First-principles data

PBEsol gives Ag4Au (No. 166) a compression modulus of 131 GPa.
r2SCAN predicts that FeLaBa2O6 (No. 225) (remark: not the ground state) has a compression modulus of 136 GPa.
PBEsol predicts that CuPt2Mo (No. 123) has a compression modulus of 254 GPa.
r2SCAN+rVV10 predicts that GaYI4 (No. 12) has a compression modulus of 13 GPa.
PET-OMat-S (machine-learned potential) predicts that Pd20AgAu3 (I4/mmm) has a compression modulus of 154 GPa.
r2SCAN gives Al3GaAs2Sb2 (No. 6) a compression modulus of 64 GPa.
PBEsol gives RbK2I3 (Immm) a compression modulus of 12 GPa.
MACE-MPA-0 (machine-learned potential) predicts that Co4Sc3LaGe2Si2 (No. 107) (remark: doubtful: it relaxed to a cell whose proportions differ from the given one's by over 8%) has a compression modulus of 81 GPa.